{"compound": "tetragonal TiRh₃Al₂", "space_group": "#123", "method": "r²SCAN", "average interband contribution to Im(ε) in the 800–2500 nm range": 26}
{"compound": "monoclinic Hg₂Tl₆Se₂S", "space_group": "#12", "method": "r2SCAN+rVV10", "heat of formation [eV per atom]": -0.29}